First-principles data

Formula	Case	Functional	Remark	Anisotropic part (A∥ − A_iso)/2 of the ⁶³Cu hyperfine interaction [MHz]
alpha-quartz SiO2	Mg-on-Si substitution complexed with an interstitial Cu atom, charge +2, spin 3/2, about C1 symmetry, nucleus: Cu with 3 O at 1.85 to 1.94 Å, part of the defect, 3.95 Å from the atom with the most spin	PBEsol on HSE06 geometries	transition-metal guests' couplings missed their lab check; the orbital term is left out, and may be large	-69.6